Task: estimate the rev-vdW-DF2 result for the band of the O-H stretch of weakly hydrogen-bonded OH bonded to Si (the lower in wavenumber of 2 such; 2 modes per cell) at the reacting site before the step O-H* + HfCp(NMe2)3 → O-Hf(C5H5)(NMe2)2* + HNMe2 on α-cristobalite SiO2(101) surface with 4.9 single silanol groups per nm² (cell area 1.6 nm²) (remark: not checked against measurements).
Answer: infrared intensity (per cell, field normal to the surface) 33 km/mol

Q: What does r2SCAN molecular dynamics give for the recoil ejection of HfF4 from the surface of reconstructed clean m-HfO2(001) surface, subsequently with O exchanged for 2 F (11.4 per nm²) (outward-normal kick to the whole HfF4 group incl. shared ligands, 2 Hf-O, 1 Hf-F and 4 F-Hf bonds to the surface, Hf 1.22 Å below the highest atom, 1.06 nm² cell, 0 K, one trajectory, 19.1 eV recoil) (remark: may be off, as the trajectory didn't conserve energy well)?
A: The largest displacement in the slab (as the HfF4 comes clear) is 4.91 Å.

Q: What does rev-vdW-DF2 give for an ordered monolayer of the silanetriol C11H26O4Si (O-H* + R-Si(OH)3 → O-Si(OH)2R* + H2O, R = 11-hydroxyundecyl) on fully OH-capped 4H-SiC(0001) surface, one OH per topmost Si (remark: not checked against measurements; on the hexagonally stacked one of this polytype's two terraces; the silanes aren't cross-linked; a small difference, which magnifies errors)?
A: The reaction energy per added molecule (on going from 3.49 to 4.07 per nm², negative if favourable) is -1.5 eV and the reaction energy per added molecule (on going from 4.07 to 4.88 per nm², negative if favourable) is 2.2 eV.

Task: estimate the r2SCAN-D4//ωB97X-D3(BJ) result for gaseous Fe(CO)5 (name: pentacarbonyliron) (remark: not checked against measurements; another form is lower in this method).
Answer: anion vertical detachment energy (the anion is in loosely held pieces) 3.19 eV